Computed values

Formula, Symmetry, System, Method, Remark, Result
surface Pd vacancy on Pd/Si-terminated Pd2Si(10-10) (Fe2P structure), -, "ideal bulk truncation, energetically most favorable termination", r2SCAN, "not checked against measurements; the crystal distorts easily, so it may depend on the cell", effective formation energy at 300 °C relative to the stoichiometric bulk crystal 0.30 eV
single Al adatom on the Lu-terminated (100) surface of C15-Al2Lu, -, "ideal bulk truncation, energetically most favorable termination", r2SCAN, not checked against measurements; uses lower magnetic states in which it wasn't relaxed; this ideal face wouldn't be stable in equilibrium, effective formation energy at 300 °C relative to the stoichiometric bulk crystal 0.11 eV
Al5W, P6322, Al-W divacancy, RPBE, the same calculation in r2SCAN missed its lab check on diffusion in compounds; uses lower magnetic states in which it wasn't relaxed, "effective energy of formation of the defect at 300 °C, stoichiometric crystal 2.78 eV"
AlPt, P2_13, platinum–aluminum divacancy, RPBE, the same calculation in r2SCAN missed its lab check on diffusion in compounds, "effective energy of formation of the defect at 300 °C, stoichiometric crystal 2.59 eV"
W5Si3, I4/mcm, Si on W's site paired with one W vacancy, PBEsol, the same calculation in r2SCAN missed its lab check on diffusion in compounds, "effective energy of formation of the defect at 300 °C, stoichiometric crystal 2.55 eV"
OsSi, Pm-3m, Si_Os–V_Os defect complex, r2SCAN, this method missed its lab check on diffusion in compounds; its lowest form is 2 × Os vacancy plus Si interstitial; uses lower magnetic states in which it wasn't relaxed, "effective energy of formation of the defect at 300 °C, stoichiometric crystal 3.39 eV"
the Si vacancy on Si/Ti-terminated Mn5Si3-type Ti5Si3(0001), -, "ideal cut, lowest-energy termination", RPBE, not checked against measurements; uses lower magnetic states in which it wasn't relaxed, effective formation energy at 300 °C relative to the stoichiometric bulk crystal 0.53 eV
Al6Re, Cmcm, Al_Re–V_Re defect complex, r2SCAN, this method missed its lab check on diffusion in compounds, "effective energy of formation of the defect at 300 °C, stoichiometric crystal 2.35 eV"
the Si vacancy on Si-terminated C49 TiSi2(021), -, ideal cut, r2SCAN, "not checked against measurements; another, rearranged cut of this plane is lower; this ideal face wouldn't be stable in equilibrium", effective formation energy at 300 °C relative to the stoichiometric bulk crystal 0.34 eV
Ni2Si, Pnma, Ni-site vacancy, r2SCAN, this method missed its lab check on diffusion in compounds, "effective energy of formation of the defect at 300 °C, stoichiometric crystal 0.87 eV"
Al adatom on the Al-terminated (111) surface of CsCl-type RuAl, -, "ideal bulk truncation, energetically most favorable termination", r2SCAN, not checked against measurements; this ideal face wouldn't be stable in equilibrium; uses lower magnetic states in which it wasn't relaxed, effective formation energy at 300 °C relative to the stoichiometric bulk crystal -0.20 eV
Si vacancy on the Si-terminated (010) surface of CrB-type ZrSi, -, "ideal bulk truncation, energetically most favorable termination", PBEsol, not checked against measurements, effective formation energy at 300 °C relative to the stoichiometric bulk crystal 1.65 eV